Computed values

Compound, Symmetry, System, Functional, Remark, Result
amorphous indium zinc oxide with an atomic In:Zn ratio of 1:5, -, "O atom (bonded to 4 Zn; 3.49 Å from the defect) at an O vacancy (charge 0; the missing O was bonded to 1 In and 3 Zn; nearest metals Zn at 1.5 Å, Zn at 2.0 Å, Zn at 2.4 Å, In at 2.5 Å and Zn at 3.1 Å)", LAK on r²SCAN geometries, such values missed their lab check; a learned potential made the glass, NQCC C_Q for ¹⁷O -2.17 MHz
tetragonal tantalum metal, P42/mnm, diffusion of interstitial Li, r2SCAN, not checked against measurements; activation energies built on it missed their lab check, diffusion barrier along [001] 0.77 eV; migration energy for three-dimensional diffusion 0.86 eV
a-In–Ga–Zn–O with cation ratio In:Ga:Zn = 2:1:3, -, "O atom (bonded to 3 In; 3.00 Å from the defect) at an O vacancy (charge +2; the missing O was bonded to 2 In and 1 Zn; nearest metals Zn at 2.1 Å, In at 2.4 Å, In at 2.8 Å, Zn at 3.1 Å and Zn at 3.1 Å)", LAK on r²SCAN geometries, such values missed their lab check; a learned potential made the glass; includes a lasting rearrangement of the glass, NQCC C_Q for ¹⁷O 4.07 MHz
wurtzite GaN, P63mc, "Sc on Ga's site next to interstitial N, net spin 1 μB at charge +2 and 2 μB at charge +1", DD-r²SCAN, from an extrapolated curve; such values missed their lab check, "lattice relaxation energy in charge state +2, starting from the relaxed structure of charge state +1 1.09 eV; Huang–Rhys factor in charge state +2, starting from the geometry of charge state +1 24"
β-silicon nitride, -, "C-Ge pair (C_{Si}–Ge_{Si}), charge +1, spin 1/2, about C1 symmetry, nucleus: Si with 4 N at 1.72 to 1.74 Å, 3.34 Å from the atom with the most spin", HSE06, the isotropic part lacks core polarization, ²⁹Si isotropic hf coupling (Axx + Ayy + Azz)/3 3.43 MHz; axial spin-dipolar term b of the ²⁹Si A-tensor (A∥ = a_iso + 2b) -0.60 MHz
bare AlSb(110) surface, -, "reaction InCH3(g) → InCH3* (adsorption of a growth species), 1.61 nm² simulation cell", r²SCAN+rVV10, not checked against measurements, adsorption energy E_ads (negative if bound) -1.90 eV
"unsupported 7-cation-layer slab model of the (0001) surface of α-Al2O3 (corundum, R-3c)", -, "indexed on a 4.8 × 4.8 × 13.0 Å cell, 2×2 cell, bare, doped with 2 N for O and 1 O vacancy per 78 Å² cell, dopants in the second cation layer", one-shot HSE06 on r²SCAN+rVV10 orbitals and geometries, not checked against measurements; includes a move of the O vacancy to the surface; the k-mesh can miss a band edge, IE (dopant-side face) 6.92 eV; far-side ionization potential (IP) 6.03 eV; electron affinity Eea of the film face nearer the dopant atoms 2.13 eV; EEA at the face opposite the dopant side 1.24 eV; calculated E_gap (counting any surface states) 4.8 eV
a-In–Ga–Zn–O with cation ratio In:Ga:Zn = 3:1:1, -, "In atom (with a share of the trapped electrons; neighbours O at 2.10, 2.16, 2.21, 2.32 and 2.43 Å; nearest metal In at 2.93 Å; 2.58 Å from the defect) at interstitial H (charge -1; as a hydroxyl; nearest metals Ga at 2.5 Å, In at 2.6 Å, In at 2.6 Å, Ga at 2.6 Å and In at 3.1 Å)", HSE06 on r²SCAN geometries, "such values missed their lab check, which had only other elements; a learned potential made the glass; metals trap two of the electrons, and in HSE06 such forms are almost never as stable as charge +1", nuclear quadrupole interaction constant C_Q(¹¹⁵In) 264 MHz; EFG asymmetry parameter η 0.52
β-gallium(III) oxide, C2/m, "Ca-Hf pair (Ca_{Ga}–Hf_{Ga}), charge-state-specific ground-state geometry", HSE06, the supercell may bias an open shell's anisotropy; not checked against measurements, "lowest principal value of the elastic dipole tensor for q = +1, EF = E_VBM (positive = expansive) 19.9 eV; intermediate principal value of the elastic dipole tensor (positive = expansive) for charge state +1, Fermi level at the VBM 25.0 eV; maximum eigenvalue of the elastic dipole tensor Pij for q = +1 and EF = E_VBM (positive = expansive) 28.2 eV"
substitutional Al atom in the top layer of W(100), -, -, BEEF-vdW on rescaled rev-vdW-DF2 geometries, the same calculation in rev-vdW-DF2 missed its lab check on pure metals, substitution energy of Al for W relative to bulk Al and bulk W -1.38 eV; energy of segregation from the corresponding site 4.6 Å deep to this site (negative if favorable) -1.86 eV
clean rhodium (111) surface, -, "ordered monolayer of the phosphonic acid C10H6F17O3P (R-PO(OH)2 → RPO3H* + ½ H2, R = 1H,1H,2H,2H-perfluorodecyl), coverage 2.3 molecules nm⁻², 1 per surface cell", r²SCAN+rVV10 on rev-vdW-DF2 geometries, not checked against measurements, "average reaction energy per adsorbate (uncoated surface and gas as reference, negative = favourable) -2.17 eV; Φ_bare 5.24 eV"
one F atom replacing one O atom in amorphous In-Ga-Zn oxide (In:Ga:Zn atomic ratio 4:1:1), -, "on a fourfold-coordinated O site with In neighbors at 2.05, 2.18, 2.26 and 2.46 Å in the defect-free host", r2SCAN, a learned potential made the glass; not checked against measurements; one site in one model, "Fermi level, counted upwards from the conduction band minimum, at which the ion takes two electrons and parts into a neutral O vacancy and a distant ion (charge +1) 1.20 eV"